r2SCAN+rVV10 predicts that BaSr2RhO5 in Immm has a calculated band gap Eg of 0.00 eV. PBEsol gives PtCoAl in P63/mmc (remark: without LO-TO splitting) a highest Γ-point phonon frequency of 366 cm-1. PBEsol gives CsMg4SbAs2 in P4/mmm, #123 a bulk elastic modulus of 26 GPa. r2SCAN gives WAg in Pm-3m, #221 (external pressure of 12 GPa) a unit-cell edge length a of 3.146 Å, a density of 15.56 g cm⁻³, a mean distance to the closest neighbouring atom of 2.725 Å, a minimum distance from W to its nearest neighbors of 2.725 Å, a longest W bond length in the first coordination shell of 2.725 Å and a ΔV/V of -4.773 %.